DFT results

With r²SCAN+rVV10, we obtain for the (20-1) surface of NbV5C3 [C2/m] a γ_surf of 3.28 J/m2.
Calculations on the (0001) surface of Co3Ga2Al2 [R-3m] with DFT (r2SCAN) yield a γ_surf of 1.53 J/m2.
Calculations on Al₂MnSi (101) [P4₂nm] (spin-unpolarized) with DFT (r2SCAN) (remark: may be polar) yield a γ_surf of 1.85 J/m2.
With DFT (r2SCAN), we obtain for Cd₈Cu₁₆Si₈TeSe₂₄S₇ (111) [Cm] a γ_surf of 0.44 J/m2.
With r²SCAN+rVV10, we obtain for Bi₂Se₃O₁₀ (310) [C2/c] a γ_surf of 0.42 J/m2.
Calculations on GaAgPd₂ (103) [P4/mmm] with DFT (r2SCAN) yield a γ_surf of 1.30 J/m2.
With DFT (r2SCAN), we obtain for the (001) surface of Rb8KNa15Sb8Se32 [I-4] a γ_surf of 0.29 J/m2.
Calculations on Pd₃Li (111) [Pm3̄m] with DFT (r2SCAN) yield a γ_surf of 1.30 J/m2.